Formula & Method & Remark & Result \\
\hline
pseudomorphic Pb overlayer on W(100) & r2SCAN+rVV10 & this method missed its lab check on wetting; the slab's magnetism may be an artefact & energy per atom to add monolayer 1 from the unstrained bulk metal (negative if it wets) -1.46 eV; energy per atom to add monolayer 2 from the unstrained bulk metal -0.02 eV; energy per atom to add monolayer 3 from the unstrained bulk metal 0.20 eV; change in surface energy from the first monolayer, against the bulk metal -2.34 J/m²; binding energy per atom of the first monolayer against free atoms (positive if bound) 4.56 eV; energy per atom to bury the first monolayer under the substrate's top layer 4.65 eV \\
pseudomorphic Ag overlayer on Au(111) & RPBE & the same calculation in r2SCAN+rVV10 missed its lab check on wetting & energy per atom to add monolayer 1 from the unstrained bulk metal (negative if it wets) -0.01 eV; energy per atom to add monolayer 2 from the unstrained bulk metal -0.02 eV; energy per atom to add monolayer 3 from the unstrained bulk metal 0.00 eV; change in surface energy from the first monolayer, against the bulk metal -0.03 J/m²; binding energy per atom of the first monolayer against free atoms (positive if bound) 2.03 eV; energy per atom to bury the first monolayer under the substrate's top layer -0.14 eV \\
pseudomorphic V overlayer on W(100) & rev-vdW-DF2 & the same calculation in r2SCAN+rVV10 missed its lab check on wetting & energy per atom to add monolayer 1 from the unstrained bulk metal (negative if it wets) -0.77 eV; energy per atom to add monolayer 2 from the unstrained bulk metal -0.07 eV; energy per atom to add monolayer 3 from the unstrained bulk metal -0.13 eV; change in surface energy from the first monolayer, against the bulk metal -1.23 J/m²; energy per atom to bury the first monolayer under the substrate's top layer 0.56 eV \\
pseudomorphic Ru overlayer on Ta(100) & GGA-PBEsol & the same calculation in r2SCAN+rVV10 missed its lab check on wetting & energy per atom to add monolayer 1 from the unstrained bulk metal (negative if it wets) -0.74 eV; energy per atom to add monolayer 2 from the unstrained bulk metal 0.94 eV; energy per atom to add monolayer 3 from the unstrained bulk metal 0.67 eV; change in surface energy from the first monolayer, against the bulk metal -1.10 J/m²; binding energy per atom of the first monolayer against free atoms (positive if bound) 8.50 eV; energy per atom to bury the first monolayer under the substrate's top layer 0.41 eV \\
pseudomorphic Cu on Pd(110) & rev-vdW-DF2 & the same calculation in r2SCAN+rVV10 missed its lab check on wetting & energy per atom to add monolayer 1 from the unstrained bulk metal (negative if it wets) -0.30 eV; energy per atom to add monolayer 2 from the unstrained bulk metal 0.13 eV; change in surface energy from the first monolayer, against the bulk metal -0.45 J/m²; binding energy per atom of the first monolayer against free atoms (positive if bound) 3.90 eV; energy per atom to bury the first monolayer under the substrate's top layer 0.12 eV \\
pseudomorphic Ni overlayer on Pt(100) & RPBE & the same calculation in r2SCAN+rVV10 missed its lab check on wetting & energy per atom to add monolayer 1 from the unstrained bulk metal (negative if it wets) 0.04 eV; energy per atom to add monolayer 2 from the unstrained bulk metal 0.13 eV; energy per atom to add monolayer 3 from the unstrained bulk metal 0.11 eV; change in surface energy from the first monolayer, against the bulk metal 0.07 J/m²; binding energy per atom of the first monolayer against free atoms (positive if bound) 4.10 eV; energy per atom to bury the first monolayer under the substrate's top layer -0.36 eV \\
coherently strained Zr film on bare MgO(100) & rev-vdW-DF2 & the same calculation in r2SCAN+rVV10 missed its lab check on wetting & energy per atom to add monolayer 1 from the unstrained bulk metal (negative if it wets) 1.19 eV; energy per atom to add monolayer 2 from the unstrained bulk metal -0.23 eV; energy per atom to add monolayer 3 from the unstrained bulk metal 0.11 eV; change in surface energy from the first monolayer, against the bulk metal 2.17 J/m²; binding energy per atom of the first monolayer against free atoms (positive if bound) 5.16 eV \\
pseudomorphic Ta overlayer on Hf(0001) & rev-vdW-DF2 & the same calculation in r2SCAN+rVV10 missed its lab check on wetting & energy per atom to add monolayer 1 from the unstrained bulk metal (negative if it wets) 0.85 eV; energy per atom to add monolayer 2 from the unstrained bulk metal 0.11 eV; energy per atom to add monolayer 3 from the unstrained bulk metal 0.27 eV; change in surface energy from the first monolayer, against the bulk metal 1.55 J/m²; binding energy per atom of the first monolayer against free atoms (positive if bound) 7.41 eV; energy per atom to bury the first monolayer under the substrate's top layer -0.33 eV \\